DFT results

orthorhombic LiTeBr4(0 1 1) surface (space group Cccm) / r2SCAN+rVV10 / VBM depth below vacuum: 6.31 eV
Ba2Mg5Pb3 (space group Ibam) / r2SCAN / theoretical energy band gap: 0.00 eV
VNi (space group I41/amd), (100) surface / r2SCAN / work function: 4.06 eV
tetragonal Hf3Te2 (space group I4/mmm) / vdW-DF3-opt2 / barrier height for layer gliding: 8.69 meV/Å^2 / energy barrier for interlayer sliding at the more resistant gap if two exist: 8.69 meV/Å^2